First-principles data

Crystal; Symmetry; expt.; Functional; Result
AgAsP2Se6; R-3; -; r²SCAN+rVV10; calculated band gap 1.46 eV
Lu3Pd4; R-3; -; r²SCAN; "electric field gradient V_zz at Lu -6.54 ×10²¹ V/m²; asymmetry parameter of the electric field gradient at Lu 0.33; unsigned quadrupole coupling constant (QCC) of Lu 552 MHz; max. NQR freq. (Lu) 117 MHz"
RbSO3F; Pnma; -; r²SCAN; "electron DOS mass m_de 0.56 m_0; CB effective density of states at 300 K 1.1e+19 per cm³; energy difference between the first and second conduction bands 1.41 eV; effective mass of a hole (m*_h) 18 m_0; hole density-of-states effective mass 18 m_0; 300 K effective density of valence-band states N_V 2e+21 per cm³"
Ce3(BO3)2Cl3; P63/m; -; HSE; calculated band gap 4.54 eV
β-YbAlB4; -; band gap = 0 eV (β, a metal, no gap); r²SCAN; calculated band gap 0.00 eV
Pt5AlSb; P4/mmm; -; r²SCAN; "400–700 nm absorption cross section per volume of a sphere in water in the small-particle limit 12 μm²/μm³; 700–1350 nm absorption cross section per volume of a sphere in water in the small-particle limit 2.2 μm²/μm³"
Cu3Au-type Pt3Cd; -; -; r²SCAN; "average Bader volume of Pt 17.1 Å3; average Bader volume of Cd 12.9 Å3"
Zr5TaN6; C2/m; -; r²SCAN; "unscreened free-carrier plasma energy ħω_p 8.09 eV; minimum Drude plasma frequency over polarization directions 7.99 eV; energy of the lowest plasmon mode 3.52 eV; spectral width of the transmission window above the plasmon 0.00 eV; −ε_1/ε_2 at 633 nm 7.7; solar absorptivity of the opaque material 10 %"